Simulation summary

HSE06 hybrid DFT gives ZrNbVW [F-43m] (keeping the TiNbVW lattice) a density of states N(E) averaged over approximately E_F ± 0.2 eV of 1.025 states/eV per atom and a Fermi-surface average of v_F of 5.411 10⁵ m/s. r2SCAN+SOC predicts that NiCo3 [Pm-3m] (keeping the MoCo3 lattice) has a density of states N(E) averaged over approximately E_F ± 0.2 eV of 0.735 states/eV per atom, a maximum local spin moment of 1.974 μB and a maximum on-site orbital magnetic moment (absolute value) of 0.076 μB.